First-principles data

When orthorhombic hafnium tin oxide HfSnO₄ (Cmmm, No. 65) is calculated with GGA-PBE, the mean atomic volume is 13 A^3/atom. When monoclinic lanthanum lutetium scandium oxide La₂LuScO₆ (Pm, No. 6) is calculated with MACE-MPA-0 (machine-learned potential) (remark: doubtful: the cell and its end members may not have kept one structure), the alloy formation enthalpy from the P21/m parent compounds LaLuO₃ and LaScO₃ is 5.201 meV atom⁻¹.